DFT results

tetragonal Hf8 N5 [P-4m2], (001) surface by r2SCAN => adsorption energy of whole H2O in r2SCAN -0.66 eV
antiperovskite Sc$_{3}$InN, (210) surface by r²SCAN+rVV10 => work function 3.42 eV
Ti2Ta3Mo4 [I4/mmm] by LDA => shear modulus 40 GPa, Young's modulus 113 GPa
monoclinic C3 Ta2 V2 [C2/m] by r2SCAN => elongation of the equilibrium shape 1.03, flatness of the equilibrium shape 1.04, share of the equilibrium shape on its main form of face 65 %, mean surface energy of the equilibrium shape 2.18 J/m², formation energy of a 5 nm particle -0.463 eV per atom, sphericity of the equilibrium shape 0.84
tetragonal Ge1 Sc5 Te4 [I4/m], (110) surface by r2SCAN => surface energy 0.54 J/m²
triclinic Ag1 Ge3 Lu8 O20 [P1] by r2SCAN => density 7.93 g/cm³, energy above competing phases 102 meV/atom, cohesive energy 6.19 eV/atom
trigonal Au1 Pd2 Te6 [P-31m], (11-20) surface by optB86b-vdW => work function 4.77 eV
orthorhombic Cu4 Ge4 La3 [Immm], (103) surface by r2SCAN => work function 3.07 eV